Computed values

NiPt3Ca2Si4 in P-4m2, no. 115, neutral nickel on the silicon site (site 1 of 3), supercell of 30 atoms
functional: DFT-HSE06
electronic density of states near the Fermi level (within about 0.4 eV): 0.421 states/eV per atom

AlCo2Si2 in P-3m1, no. 164, arsenic incorporated on the silicon sublattice, 1 out of 18
functional: DFT-PBEsol
electronic density of states near the Fermi level (within about 0.4 eV): 0.315 states/eV per atom

TiRhAs in P31m, neutral As vacancy (next to 6 Rh and 3 Ti), 27-atom cell
functional: DFT-HSE06
electronic density of states near the Fermi level (within about 0.4 eV): 0.508 states/eV per atom

YBaB12 in P4/mmm, no. 123, neutral native yttrium interstitial, supercell of 28 atoms
functional: WC
electronic density of states near the Fermi level (within about 0.4 eV): 0.154 states/eV per atom

Mo4W3Ta4 in C2/m, no. 12, neutral tungsten-site vacancy (next to 4 Mo, 2 Ta and 2 W), supercell of 44 atoms
functional: SG4
electronic density of states near the Fermi level (within about 0.4 eV): 0.648 states/eV per atom

KFeF3 in Pm-3m, Ba substituting for K, 1 in 8
functional: DFT-PBEsol
electronic density of states near the Fermi level (within about 0.4 eV): 0.662 states/eV per atom
spin polarization near E_F: -99.98 %
net μ_spin per cell: 31 μ_B
largest local magnetic moment (spin contribution): 3.418 μ_B

Al4CuNiCo2 in Amm2, no. 38, neutral aluminum-site vacancy (site 1 of 2), supercell of 32 atoms
functional: DFT-r2SCAN
electronic density of states near the Fermi level (within about 0.4 eV): 0.509 states/eV per atom

RhAg5Ir8 in Amm2, no. 38
functional: BEEF-vdW
electronic density of states near the Fermi level (within about 0.4 eV): 0.923 states/eV per atom